* reaction Rh(CH2CHCHCH2)(Cp)* → Rh(Cp)* + CH2CHCHCH2* on Rh(100): optB88-vdW//rev-vdW-DF2 (remark: the same calculation in rev-vdW-DF2 missed its lab check; an adsorbate's ring lies on the surface, and has nearly left its metal; it probably has a faster way to split) activation barrier from the adsorbed reactant 0.65 eV
* Si(110):H (one H per top-layer Si), reaction Si-H* + AlMe3 → Si-AlMe2* + CH4 (ligand exchange on a hydrogen-ended surface), periodic cell with a 1.25 nm² cross section: transition-state theory on HSE06-D3(BJ)//r²SCAN+rVV10 with a ωB97M-V cluster correction (remark: not checked against measurements) log10 of the rate of crossing the barrier in s⁻¹ (from the gas at 1 Torr, per free site, 100 °C) -13.1, log10 of the rate of crossing the barrier in s⁻¹ (from the gas at 1 Torr, per free site, 200 °C) -10.3, log10 of the rate of crossing the barrier in s⁻¹ (from the gas at 1 Torr, per free site, 300 °C) -8.5, log10 of the rate of crossing the barrier in s⁻¹ (from the gas at 1 Torr, per free site, 400 °C) -7.1, log10 of the rate constant of crossing the barrier in s⁻¹ (from the adsorbed state, 100 °C) -6.4, log10 of the rate constant of crossing the barrier in s⁻¹ (from the adsorbed state, 200 °C) -2.3
* amorphous In-Ga-Zn oxide (In:Ga:Zn = 2:1:1), O atom (bonded to 2 In, 1 Ga and 1 Zn; 2.60 Å from the defect) at an O vacancy (charge +2; the missing O was bonded to 3 In and 1 Ga; nearest metals In at 2.2 Å, In at 2.3 Å, Ga at 2.4 Å, In at 2.5 Å and In at 3.3 Å): HSE06 on r²SCAN geometries (remark: such values missed their lab check; a learned potential made the glass) quadrupole coupling C_Q of ¹⁷O -3.46 MHz
* BN [F-43m], Si migration by the interstitial mechanism, path: the lowest for long-range travel, charge +2: r2SCAN (remark: a rival form or path lies close; not checked against measurements) migration volume (positive if pressure raises the barrier) -1.6 Å³, slope of the migration barrier with tensile biaxial strain in the (001) plane (minimum over orientations) -4 meV/%, slope of the migration barrier with tensile biaxial strain in the (001) plane (maximum over orientations) 164 meV/%, slope of the migration barrier with tensile strain under uniaxial stress along [110] (minimum over orientations) -101 meV/%, slope of the migration barrier with tensile strain under uniaxial stress along [110] (maximum over orientations) 173 meV/%
* Mn-for-Ni substitution at the Σ7 [1̄11] (321) symmetrical tilt GB of NiAl (CsCl prototype), 3.26 at/nm² of solute: LDA + Landauer transport (remark: the same calculation in r2SCAN missed its lab check on pure metals' clean boundaries; the functionals differ widely on the added resistance; what a magnetic solute adds depends strongly on the functional; may not be converged) specific resistance added to the clean boundary's 0.129 fΩ m², specific resistance 0.823 fΩ m², mean electron reflection probability 46.4 %, Landauer conductance per area 0.5636 ×10¹⁵ S/m²
* gas-phase abstraction Ru(cod)(CO)3 + NH2 → Ru(cyclo[CH2CH2CHCHCH2CHCHCH])(CO)3 + NH3, cod: 1,5-cyclooctadiene: transition-state theory with Eckart tunneling on ωB97M-V//ωB97X-D3(BJ) (remark: not checked against measurements) log10 of the reaction probability per collision (100 °C, high-pressure limit) -5.9, log10 of the reaction probability per collision (200 °C, high-pressure limit) -5.6, log10 of the reaction probability per collision (300 °C, high-pressure limit) -5.4, log10 of the reaction probability per collision (400 °C, high-pressure limit) -5.2
* a-In–Ga–Zn–O with cation ratio In:Ga:Zn = 1:4:1, H atom (neighbours Zn at 1.72 Å (which has 4 O), Ga at 1.82 Å (4 O); nearest O at 2.52 and 2.63 Å) at an O vacancy holding one H (charge -1; as H on metal; the missing O was bonded to 1 In, 1 Ga and 1 Zn; nearest metals Zn at 2.2 Å, Ga at 2.2 Å, In at 2.5 Å, Ga at 2.8 Å and Zn at 3.1 Å): HSE06 on r²SCAN geometries (remark: such values missed their lab check, which had only other elements; a learned potential made the glass; it may ionize in a larger cell; metals trap two of the electrons, and in HSE06 such forms are almost never as stable as charge +1) quadrupole coupling C_Q of ²H 0.065 MHz, field-gradient asymmetry η 0.08
* reaction CH3OH* → CH3* + OH* on Ru(0001) precovered with 1.3 hfac per nm², 1.59 nm² cell, hfac: hexafluoroacetylacetonate: harmonic transition-state theory on optB88-vdW//rev-vdW-DF2 (remark: the same calculation in rev-vdW-DF2 missed its lab check on clean surfaces' barriers; the barrier may be too high, as the path starts above the reactants' lowest state) log10 of the forward rate constant in s⁻¹ (200 °C) -6.6, log10 of the forward rate constant in s⁻¹ (300 °C) -3.0, log10 of the forward rate constant in s⁻¹ (400 °C) -0.4, log10 of the backward rate constant in s⁻¹ (300 °C, per site at unit coverages) -9.8, log10 of the reaction probability per collision from the gas (300 °C, if the layer doesn't block it) -9.5
* Si₀.₅Ge₀.₅(100)-p(2×2) (clean, asymmetric-dimer model), F atom (bonded to Si of the surface) of reacted WF6 (split into F5W (on Ge and Si) and F (on Si)), surface coverage 0.82 nm⁻²: PBEsol ΔSCF on r²SCAN+rVV10 geometries (remark: not checked against measurements; one random arrangement of the alloy; other products may be lower; less sure, as electrons probably drifted into a level that the hole pulls down) core-level F 1s binding-energy shift (relative to F bonded to W in gaseous WF6) -3.15 eV
* wurtzite gallium nitride, (Li_{Ga} + Al_{Ga}) complex, charge 0, spin 1, about C1 symmetry, nucleus: Al with 4 N at 1.84 to 1.92 Å, part of the defect, 3.86 Å from the atom with the most spin: HSE06 (remark: the isotropic part lacks core polarization) principal ²⁷Al hyperfine value (smallest in size) -0.93 MHz, principal ²⁷Al hyperfine value (middle in size) -1.54 MHz, principal ²⁷Al hyperfine value (largest in size) -1.67 MHz
* Al(CH₃)₃ + RuCl₂(CO)₃ → Al(CH₃)₃Cl + RuCl(CO)₃ reaction with all species adsorbed on Al/Ru-terminated RuAl(110): RPBE//rev-vdW-DF2 (remark: only an estimate, as no saddle converged) activation barrier from the separately adsorbed reactants 3.48 eV
* AlN(0001) at an F coverage of 3/4 relative to the outermost Al atoms, recoil ejection of AlF2 from the surface, outward-normal kick to the whole AlF₂ group incl. shared ligands, 3 Al-N and 2 F-Al bonds to the surface, Al 1.69 Å below the highest atom, 1.00 nm² cell, 0 K: RPBE on r²SCAN geometries (remark: not checked against measurements) frozen-atom removal energy (to take neutral AlF2 far away with every atom frozen) 11.71 eV
* amorphous In-Ga oxide (In:Ga = 3:1), O atom (bonded to 3 In and 1 Ga at 1.95 to 2.24 Å), defect-free, quenched sample 7: r²SCAN with semicore states (remark: such values missed their lab check; a learned potential made the glass) quadrupole coupling C_Q of ¹⁷O 2.20 MHz
* bond scission in SiI₃N(CH₃)₂* giving N(CH₃)₂* and SiI₃* on C49-TiSi₂(021) terminated by Si atoms (lattice constants a < c < b): harmonic transition-state theory on rev-vdW-DF2 (remark: this method missed its lab check on barriers; the surface itself rearranges; an adsorbate has partly split; only an estimate, as no saddle converged) log10 of the backward rate constant in s⁻¹ (300 °C, per site at unit coverages) -9.5
* α-cristobalite SiO2(101) with 4.9 single silanols per nm², reaction O-Zr(NEtMe)3* + H2S → O-Zr(NEtMe)2(SH)* + HNEtMe (co-reactant's ligand exchange; following O-H* + Zr(NEtMe)4 → O-Zr(NEtMe)3* + HNEtMe; the grafted Zr is bonded to one O and one OH of the surface), 1.63 nm² cell: transition-state theory on rev-vdW-DF2//r²SCAN+rVV10 (remark: r2SCAN+rVV10 missed its lab check on barriers) log10 of the rate constant of crossing the barrier in s⁻¹ (from an intermediate, 100 °C) 4.4, log10 of the rate constant of crossing the barrier in s⁻¹ (from an intermediate, 200 °C) 5.7, log10 of the rate constant of crossing the barrier in s⁻¹ (from an intermediate, 300 °C) 6.5, log10 of the rate constant of crossing the barrier in s⁻¹ (from an intermediate, 400 °C) 7.0
* the reaction HfHF* → HfH* + F* on Hf/N-terminated HfN(100): harmonic transition-state theory on optB88-vdW//rev-vdW-DF2 (remark: the same calculation in rev-vdW-DF2 missed its lab check on barriers) log10 of the forward rate constant in s⁻¹ (200 °C) -3.2, log10 of the forward rate constant in s⁻¹ (300 °C) -0.4, log10 of the forward rate constant in s⁻¹ (400 °C) 1.6, log10 of the backward rate constant in s⁻¹ (300 °C, per site at unit coverages) 6.4